First-principles data

When VNiO4 (P2/c, monoclinic) (at p = 6 GPa) is calculated with PBEsol, the electronic density of states near the Fermi level (within about 0.4 eV) is 0.446 states/eV per atom, the spin polarisation near the Fermi level is 29.46 % and the maximum local spin moment is 0.526 Bohr magnetons. We ran PBEsol on TaSi6CGe6 (Cm) and found that its formation energy from the elements is 0.33 eV atom⁻¹. We ran PBEsol on Al6Ga2N6AsP (Cm, monoclinic) (+3% strain along the [100] axis, no transverse cell relaxation) and found that its E_strain is 9.924 meV/atom and its uniaxial stress (tension positive) is 8.067 GPa. We ran PET-OMat-S (machine-learned potential) on Ni8Fe2Mn (C2/m, monoclinic) (+3.6% strain applied along the [100] axis) and found that its E_strain is 8.037 meV/atom and its uniaxial stress (tension positive) is 6.116 GPa. We ran r²SCAN on Sc3Ni (Cmcm) (-3% biaxial strain in the (001) plane) and found that its unit-cell edge length a is 3.226 Å, its b is 10.84 Å, its c lattice constant is 9.216 Å, its mass density is 3.989 g/cc, its ⟨d_NN⟩ is 2.572 Å and its shortest Sc–X distance (X in the first shell) is 2.553 Å. We ran PBEsol on V3CrP4 (Pm, monoclinic) (+1% (001) biaxial strain) and found that its electronic density of states near the Fermi level (within about 0.2 eV) is 0.560 states/eV per atom, its E_strain is 2.283 meV/atom and its average in-plane stress (σ_xx + σ_yy)/2 (tensile > 0) is 2.922 GPa. When Tl3ZnAsSe4 (P1, triclinic) is calculated with PBEsol, the formation energy from the elements is -0.20 eV atom⁻¹. When Bi2MgBa2 (Cmc2_1, orthorhombic) is calculated with HLE17, the theoretical band gap is 0.98 eV.